Computed values

γ-Ba4Ta2O9 (P6_3/m), Pb incorporated on the Ta sublattice, 1 in 4; PBEsol; net spin magnetization integrated over the cell 0.999 μ_B; largest local spin magnetic moment μ_spin 0.156 μ_B
strontium pyrophosphate(110) (C2/m), 11.4 Å film; HSE12s; ionisation energy 6.84 eV